Calculated properties

When BaLiBi [P63/mmc] is calculated with WC, the computed band gap is 0.44 eV.